First-principles data

Crystal  Symmetry  System  Method  Mean nearest-neighbor separation [Å]  Slab thickness d between the centres of the outermost atoms [Å]  Shortest interatomic distance d_min [Å]
Au2BaSn2(100)  P4/nmm, tetragonal  7.1-Å-thick slab  r2SCAN  2.925  5.214  2.722